First-principles data

rVV10 predicts that ZrHf$_{2}$SSe$_{5}$ (P3m1, No. 156) (under 0.5 GPa) has a volume of 25.0 Å³ per atom.